When Mo<sub>3</sub>GaC<sub>2</sub> in #194 is calculated with r²SCAN, the bulk modulus K is 233 GPa.

When BaCuNiF<sub>6</sub> in #5 is calculated with MACE-MPA-0 (machine-learned potential), the bulk modulus K is 49 GPa.